Simulation summary

r²SCAN predicts that an In atom (neighbours O at 2.10, 2.12, 2.20, 2.35, 2.37 and 2.39 Å; nearest metal Zn at 3.06 Å; 5.04 Å from the defect) at interstitial H (charge 0; as H on metal; nearest metals Zn at 1.7 Å, Zn at 1.8 Å, Ga at 2.9 Å, In at 3.0 Å and Zn at 3.1 Å) in amorphous In-Ga-Zn-O (In:Ga:Zn = 5:1:6) (remark: a learned potential made the glass; the structure isn't a minimum in HSE06; this method's Ga and In couplings were 30 to 70% too small in two measured radicals; the isotropic part lacks core polarization; this form is never the stable one in HSE06) has an isotropic ¹¹⁵In HFCC of -53.2 MHz, a ¹¹⁵In HFCC (smallest-magnitude principal component) of -51.9 MHz, an A_mid(¹¹⁵In) (hyperfine principal value of intermediate magnitude) of -53.6 MHz and a ¹¹⁵In HFCC (largest-magnitude principal component) of -54.2 MHz.

ωB97M-V/SMD//B3LYP-D4 predicts that the breaking of the Ge-Si bond in a cluster model of SiGe, GeH2(OH)-SiH3, on reaction with OH⁻ in the aqueous phase (associative pathway, 3 additional explicit waters, etchant concentration 1 mol/L) (remark: this method missed its lab check; ωB97M-V's barriers for Ge and SiGe are far above those from measured etch rates) has an in vacuo electronic energy contribution to the free energy of activation at 25 °C of -38.5 kJ/mol, a ΔΔG‡_solv (continuum model, 25 °C) of 69.0 kJ/mol, a ZPE part of the Gibbs barrier (25 °C) of 9.1 kJ/mol, a thermal correction to ΔH‡ at 25 °C (ZPE not included) of 0.7 kJ/mol and an entropic component of the activation free energy (−TΔS, 25 °C) of 47.2 kJ/mol.

ωB97M-V//ωB97X-D3(BJ) predicts that the gas-phase reaction Ti(N(CH3)2)4 + SiH(NH2)3 → TiH(N(CH3)2)3 + Si(NH2)3(N(CH3)2) (second reactant: a molecular model of a hydride on nitride; surface modeled: silicon nitride) (remark: not checked against measurements) has a molar reaction enthalpy Δ_rH at T = 298 K of 18.6 kJ/mol, a molar Gibbs energy change on reaction at 100 °C and a pressure of 1 bar of 22.4 kJ/mol, a molar Gibbs energy change on reaction at 200 °C and a pressure of 1 bar of 22.7 kJ/mol, a molar Gibbs energy change on reaction at 300 °C and a pressure of 1 bar of 22.7 kJ/mol and a molar Gibbs energy change on reaction at 400 °C and a pressure of 1 bar of 22.7 kJ/mol.

transition-state theory on rev-vdW-DF2//r²SCAN+rVV10 gives the etch step (*Si)2(*SiH)Si(NH2) + H2O(g) + H2O(g) → (*Si)2(*SiH)Si(OH) + H2O(g) + NH3(g) (H2O replacing NH2, with a second H2O as the proton's relay) on Si(100)-2×1 with each dimer capped by one NH2 and one H and all NH2 aligned along one side of the row (periodic slab with a lateral area of 1.18 nm²) (remark: r2SCAN+rVV10 missed its lab check on barriers) a log10 k (k in s⁻¹, reaction from the adsorbed state, 25 °C) of -1.5, a log10 k (k in s⁻¹, reaction from the adsorbed state, 250 °C) of 3.5 and a log10 k (k in s⁻¹, reaction from the adsorbed state, 600 °C) of 6.0.

HSE gives Pt on Ge's site in diamond-cubic Ge in Fd-3m (net spin 0 μB at charge 0 and 1 μB at charge -1) (remark: the spin is unsure; such values missed their lab check) a PL FWHM (0 K, electron capture, initial charge 0) of 0.06 eV.

harmonic transition-state theory on RPBE//rev-vdW-DF2 predicts that C2H5(ads) → CH3CH(ads) + H(ads) on NiSi(111) with mixed Ni/Si termination (remark: the barrier may be too low, as DFT didn't follow the whole path) has a log₁₀ of the forward rate constant k_f (s⁻¹) at 200 °C of -1.2, a log₁₀ of the forward rate constant k_f (s⁻¹) at 300 °C of 1.2, a log₁₀ of the forward rate constant k_f (s⁻¹) at 400 °C of 3.0 and a log₁₀(k_−1/s⁻¹), reverse step, per site with θ = 1 for each reacting adsorbate, T = 300 °C of 3.3.

harmonic transition-state theory on r²SCAN+rVV10//rev-vdW-DF2 gives the surface reaction Si2H6(ad) → 2 SiH3(ad) on the Si-terminated (011) face of IrSi (lattice constants b < a < c) (remark: the same calculation in rev-vdW-DF2 missed its lab check on barriers; it probably has a faster way to split; only an estimate, as no saddle converged; further bonds break past the saddle) a log₁₀ of the forward rate constant k_f (s⁻¹) at 200 °C of 6.9, a log₁₀ of the forward rate constant k_f (s⁻¹) at 300 °C of 7.7, a log₁₀ of the forward rate constant k_f (s⁻¹) at 400 °C of 8.3, a log₁₀(k_−1/s⁻¹), reverse step, per site with θ = 1 for each reacting adsorbate, T = 300 °C of -16.1 and a log10 of the fraction of gas-phase collisions with the surface that lead to reaction at 300 °C of -3.3.

PBE0-D3(BJ) gives gaseous Ti(NiPr2)4 a smallest Ti-N interatomic distance, central atom to ligand of 1.928 Å, a longest Ti-N bond length, centre to ligand of 1.939 Å, an intrinsic atomic orbital charge on the central Ti of 1.33 e and a QTAIM charge on the central Ti of 2.12 e.

LAK on r²SCAN geometries gives a Ga atom (bonded to 4 O; 2.51 Å from the defect) at an O vacancy holding two H (charge +2; as one H on metal and a hydroxyl; the missing O was bonded to 1 In and 2 Ga; nearest metals Ga at 1.7 Å, In at 2.2 Å, Ga at 2.5 Å, Zn at 3.0 Å and Ga at 3.5 Å) in low-density amorphous InGaZnO4 (5.53 g/cm³) (remark: such values missed their lab check; a learned potential made the glass) a NQCC C_Q for Ga-71 of 18.1 MHz.

RPBE on rescaled r²SCAN geometries gives the S(i) defect in molybdenum in #229 (most stable position, S coordination: 6 Mo, S source: S2(g)) (remark: not checked against measurements) a solution energy E_sol excluding zero-point energy of 3.41 eV and a heat of solution with the ZPE correction calculated in r2SCAN of 3.47 eV.

rev-vdW-DF2 gives the reaction SiH2* → SiH* + H* on Si-terminated ZrSi2(021) (axes c < a < b) (remark: this method missed its lab check) an E_TS − E_IS, with the adsorbed reactant as initial state of 0.27 eV.

r²SCAN-D4/SMD//B3LYP-D4 with no outer waters gives the reaction [Mn(H2O)6]²⁺ + C6H4N3⁻ ⇌ [Mn(C6H4N3)(H2O)5]⁺ + H2O in aqueous solution (ligand, in any protonation state: benzotriazole) (remark: the same calculation in ωB97M-V/SMD missed its lab check; the method's mean absolute error on like measurements is 8.8 log units; a structure keeps a stray imaginary mode) a log K for binding at 25 °C of 6.6.

r²SCAN predicts that O-vacancy defect near the interface of an amorphous ZrO2 film on amorphous Al2O3 (5.4 Å deep in amorphous ZrO2 measured from interface 1, site bonded to 3 Zr atoms, Fermi level at its own VBM, O2 molecules as reservoir) (remark: one site in one model; a lower structure may be missing; not checked against measurements) has an E^f (q = +2) of -0.64 eV.

r²SCAN predicts that polar orthorhombic (Pca21) HfO2 with Lu on 6.25% of the cation sites and Ta on 6.25% of the cation sites (stress-free, one quasi-random Hf28Lu2Ta2O64 cell, uniform polarization reversal with the polar and spacer layers swapping roles) (remark: not checked against measurements) has an energy difference between the reversed and initial states at fixed dopant positions of -1.3 meV per formula unit and a half of the polarisation reversal 2P_s along the c-axis of 52.0 μC cm⁻².

PBEsol + a Boltzmann-Landauer line model predicts that a polycrystalline C11b MoSi2 interconnect line with a 1 nm nonconducting liner (trench twice as deep as wide, 295 K, diffuse walls, grain length three times the conductor's width) (remark: not checked against measurements; some of the line model's inputs missed their lab checks; the grain boundaries' resistance may depend on the cell; the grain boundaries' resistance may not be converged) has a R/L (w_trench = 12 nm) of 5940 Ω/μm.

r²SCAN+rVV10 gives the reaction Si-O + H2S → Si-SH + H-O of one molecule with one Si-O bond in SiO2 with an amorphous structure (attack on the Si of an SiO4 unit at one 1.64 Å bond chosen for a low saddle point, leaving O shared by 2 Si with a bridging angle of 128°) (remark: a learned potential made the glass) a theoretical Γ-point band gap of the cell before the molecule is introduced of 6.23 eV, a theoretical Γ-point band gap of the supercell in the pre-reaction complex of 4.37 eV, a theoretical HOMO–LUMO gap of the transition-state cell at Γ of 4.90 eV and a theoretical zone-centre energy gap of the cell at the product geometry of 4.76 eV.